DFT results

Within r2SCAN+SOC, Zr2CSb (space group P63/mmc) is found to have a density of states within about 0.2 eV of the Fermi energy of 0.485 states/eV per atom.